cubic Mn6IrCoN2 in Fm-3m, cubic was studied in SevenNet-l3i5 (machine-learned potential), where its min. optical phonon freq. at Γ (imag. as negative) equals -65.34 cm-1.
Within DFT (r2SCAN), hexagonal Sr3FeN3 in P63/m, hexagonal (remark: not the ground state) is found to have a magnetization M of 0.32 μB/atom.
Within DFT (PBE), fluorite-type NbH2 in Fm-3m is found to have a min. optical phonon freq. at Γ (imag. as negative) of 1082 cm-1.
orthorhombic CaMg4Co in Cmmm, orthorhombic was studied in DFT (PBE), where its a-axis lattice constant equals 12.73 Å, its b equals 19.10 Å and its lattice parameter c equals 4.354 Å.